First-principles data

Within r2SCAN+U, CuV2(P2O7)2 in P21/c is found to have a hole eff. mass (9° from ab-plane normal) of 3.9 m_e, a hole effective mass along [010] of 4.3 m_e and a hole effective mass at 9° from the a axis of 22 m_e. Within r²SCAN, Ta2Co2GaSb in I-42d is found to have a m_h* (ab plane) of 0.83 m_e and a hole effective mass along c of 1.7 m_e.